Compound	Symmetry	System	Method	Mean outward shift of the defect site's first shell of neighbours [Å]	Largest shift of a host atom [Å]
In₄N₃P	P4̄3m, #215	neutral phosphorus monovacancy, supercell size: 32 atoms	r2SCAN meta-GGA	-0.224	0.224
SSe₇W₄	P3m1, #156	neutral selenium monovacancy (site 2 of 7), supercell size: 36 atoms	PBE+D3(BJ)	-0.080	0.090
In3GaP4	Amm2	neutral P-on-Ga antisite, 32-atom cell	r2SCAN meta-GGA	0.032	0.179
AlGaInN₃	P3m1, #156	neutral aluminum monovacancy (site 1 of 2), supercell size: 36 atoms	DFT (PBE)	0.386	0.425
B2 AuMg	-	neutral magnesium monovacancy, supercell size: 32 atoms	DFT (PBEsol)	-0.042	0.042
In₂N₄ScY	P4/mmm, #123	neutral yttrium on the scandium site, supercell size: 32 atoms	DFT (PBEsol)	0.067	0.091
N₃Nb₂Ta	P6̄m2, #187	neutral niobium on the tantalum site, supercell size: 24 atoms	DFT (PBE)	0.011	0.012
AlAs₂In₂Sb	Imm2, #44	neutral aluminum monovacancy, supercell size: 30 atoms	DFT (PBE)	-0.245	0.427